Q: What does SevenNet-l3i5 (machine-learned potential) give for scandium palladium phosphide (ScPd5P) (P4/mmm)?
A: The heat of formation is -0.78 eV atom⁻¹.